Simulation summary

- bare Ti(0001) slab, O atom (bonded to 3 Ti of the surface; one of 2 alike) of reacted RuO4 (split into ORu (on Ti) and 3 × O (on Ti)), θ = 0.84 nm⁻²: PBEsol ΔSCF on r2SCAN+rVV10 geometries (remark: not checked against measurements; other products may be lower) core-level O 1s binding-energy shift (relative to O bonded to Ru in gaseous RuO4, after adding the adsorbate-free surface's work function) -4.32 eV
- amorphous Ga-Zn oxide (Ga:Zn = 1:1), O atom (of a hydroxyl; neighbours Zn at 2.01 Å (which has 3 O), Ga at 2.03 Å (4 O), Zn at 2.07 Å (4 O); H at 1.015 Å; 1.01 Å from the defect) at interstitial H (charge -1; as a hydroxyl; nearest metals Zn at 2.4 Å, Zn at 2.5 Å, Ga at 2.6 Å, Zn at 2.7 Å and Ga at 2.9 Å): HSE06 ΔSCF on r2SCAN geometries (remark: a learned potential made the glass; metals trap two of the electrons; without the cell's charged background, about 0.2 eV higher per unit of positive charge) core-level O 1s binding-energy shift (relative to its element's mean in the defect-free film) 0.51 eV
- Al2O3 on In0.5Ga0.5As(110), O atom (bonded to 3 Al at 1.76 to 1.86 Å; 3.3 Å from the defect's centre; 1.7 Å into the amorphous Al2O3 from the interface) at a Ga dangling bond (backed by three As) with added F (charge 0; 0.6 Å into the In0.5Ga0.5As from the interface) in a stack: HSE06 ΔSCF (remark: atoms' shifts narrowly missed their lab check; one small model of the interface; the alloy is an ordered stand-in) core-level O 1s binding-energy shift (relative to the mean line inside the amorphous Al2O3 without the defect) -0.76 eV
- amorphous SiO2 film on a β-Ga2O3(001) substrate, O atom (bonded to 2 Si at 1.62 to 1.63 Å with an angle of 130°; 6.2 Å into the amorphous SiO2 from the interface) in a stack: r2SCAN ΔSCF on HSE06 geometries (remark: atoms' shifts narrowly missed their lab check; one small model of the interface; includes this model's interface dipole) core-level O 1s binding-energy shift (relative to the mean line inside the β-Ga2O3) 0.85 eV
- amorphous In-Ga-Zn oxide (In:Ga:Zn = 1:4:1), O atom (of a hydroxyl; neighbours Ga at 2.08 Å (which has 5 O), Ga at 2.12 Å (5 O), In at 2.28 Å (3 O); H at 0.974 Å; 0.97 Å from the defect) at interstitial H (charge -1; as a hydroxyl; nearest metals Ga at 2.4 Å, Ga at 2.5 Å, In at 2.5 Å, Ga at 3.3 Å and Ga at 3.5 Å): r2SCAN ΔSCF (remark: a learned potential made the glass; the structure isn't a minimum in HSE06; metals trap two of the electrons, and in HSE06 such forms are almost never as stable as charge +1; includes a lasting rearrangement of the glass; without the cell's charged background, about 0.2 eV higher per unit of positive charge) core-level O 1s binding-energy shift (relative to its element's mean in the defect-free film) 1.33 eV
- amorphous In-Zn mixed oxide with a molar In-to-Zn ratio of 5:1, O atom (neighbours In at 2.09 Å (which has 5 O), In at 2.21 Å (5 O), In at 2.25 Å (5 O), In at 2.29 Å (6 O); 2.47 Å from the defect) at an O vacancy with one H 3.4 Å away (charge -1; as H on metal; the missing O was bonded to 3 In and 1 Zn; the metals nearest to the vacant site are In at 1.7 Å, In at 2.0 Å, In at 2.4 Å, In at 2.5 Å and Zn at 3.7 Å): r2SCAN ΔSCF (remark: not checked against measurements; a learned potential made the glass; the structure isn't a minimum in HSE06; it may ionize in a larger cell; metals trap two of the electrons, and in HSE06 such forms are almost never as stable as charge +1; without the cell's charged background, about 0.2 eV higher per unit of positive charge) core-level O 1s binding-energy shift (relative to its element's mean in the defect-free film) 0.11 eV
- amorphous In2O3, O atom (of a hydroxyl; neighbours In at 2.08 Å (which has 4 O), In at 2.31 Å (5 O); H at 0.968 Å; 0.97 Å from the defect) at interstitial H (charge -1; as a hydroxyl; nearest metals In at 2.7 Å, In at 2.8 Å, In at 2.9 Å, In at 3.2 Å and In at 3.7 Å): r2SCAN ΔSCF (remark: a learned potential made the glass; metals trap two of the electrons, and in HSE06 such forms are almost never as stable as charge +1; without the cell's charged background, about 0.2 eV higher per unit of positive charge) core-level O 1s binding-energy shift (relative to its element's mean in the defect-free film) 0.93 eV
- Al2O3 on (0001) 4H-SiC, O atom (bonded to 4 Al at 1.86 to 2.18 Å; 4.3 Å from the defect's centre; 3.1 Å into the amorphous Al2O3 from the interface at the Si face (0001) of 4H-SiC) at an O vacancy (charge 0; 5.3 Å into the amorphous Al2O3 from the interface at the C face (000-1) of 4H-SiC) in a stack: PBEsol ΔSCF on HSE06 geometries (remark: atoms' shifts narrowly missed their lab check; one small model of the interface) core-level O 1s binding-energy shift (relative to the mean line inside the amorphous Al2O3 without the defect) -0.34 eV, initial-state part of the O 1s shift (relative to the mean line inside the amorphous Al2O3 without the defect) 0.05 eV, final-state (screening) part of the O 1s shift (relative to the mean line inside the amorphous Al2O3 without the defect) -0.39 eV
- model 4 of the polar SiO2/4H-SiC interfaces, O atom (bonded to 2 Si at 1.64 to 1.66 Å with an angle of 129°; 4.9 Å from the defect's centre; 1.0 Å into the amorphous SiO2 from the interface at the Si face (0001) of 4H-SiC) at a regular C-C bond with added 2 H (charge 0; 0.6 Å into the 4H-SiC from the interface at the Si face (0001) of 4H-SiC) in a stack: HSE06 ΔSCF (remark: atoms' shifts narrowly missed their lab check; one small model of the interface; the named bond stays whole, and another breaks) core-level O 1s binding-energy shift (relative to the same atom without the defect) 0.00 eV
- zirconium silicate (ZrSiO4) (I41/amd), vacant O site paired with F at the O position (Va(O)–F(O)), charge -1, atom: O with 1 Si at 1.60 Å and 2 Zr at 2.04 to 2.70 Å, 4.2 Å from the defect: PBEsol ΔSCF on r2SCAN geometries (remark: such values missed their lab check) core-level O 1s binding-energy shift (relative to the perfect crystal) -0.86 eV
- amorphous HfO2/amorphous In3GaZn2O8 heterostructure, O atom (bonded to 1 Zn at 1.94 Å and 2 Hf at 2.03 to 2.15 Å; 0.1 Å into the amorphous HfO2 from the interface) in a stack: r2SCAN ΔSCF on HSE06 geometries (remark: atoms' shifts narrowly missed their lab check; one small model of the interface) core-level O 1s binding-energy shift (relative to the mean line inside the amorphous HfO2) -0.01 eV
- amorphous Ga2O3, O atom (neighbours Ga at 1.83 Å (which has 5 O), Ga at 1.92 Å (5 O), Ga at 1.96 Å (5 O); 2.17 Å from the defect) at an O vacancy holding one H (charge +1; as H on metal; the missing O was bonded to 3 Ga; nearest metals Ga at 1.6 Å, Ga at 2.8 Å, Ga at 3.0 Å, Ga at 3.1 Å and Ga at 3.3 Å): LAK ΔSCF on r2SCAN geometries (remark: not checked against measurements; a learned potential made the glass; without the cell's charged background, about 0.2 eV higher per unit of positive charge) core-level O 1s binding-energy shift (relative to its element's mean in the defect-free film) 0.54 eV